Calculated properties

Zr3SiP (Cmcm) | DFT-PBEsol | density of states within about 0.2 eV of the Fermi level: 0.693 states/eV per atom | shear modulus (Hill average): 46.57 GPa | Young's modulus (Hill average): 124.5 GPa | Poisson's ratio (Hill average): 0.337 | longitudinal speed of sound in a polycrystal: 5.728 km/s | transverse speed of sound in a polycrystal: 2.844 km/s